DFT results

amorphous tin zinc oxide (Sn:Zn = 1:1 in atomic ratio) with interstitial hydrogen (averaged over sites) was studied in HSE (remark: a learned potential made the glass; not checked against measurements; some of its traps are shallow in r2SCAN, and may ionise in a larger cell), where its energy of a hydroxyl with two nearby trapped electrons relative to the hydride in charge state -1 equals -0.79 eV.